Crystal	Symmetry	Functional	Formation energy [eV per atom]
tetragonal CaAu2Ge2	I4/mmm	r²SCAN	-0.46
tetragonal U4BeSi3	I4/mcm	r²SCAN	-0.26
Mn2OSe	I-42d	r²SCAN	-1.40
monoclinic RbNa2ScF6	P2_1	r²SCAN	-3.52